Simulation summary

NiPd3Au3Al in C2/c by DFT-r2SCAN => ΔH_mix relative to Pd4Au3Al (I4/mmm) and Ni4Au3Al (I4/mmm) 24.78 meV per atom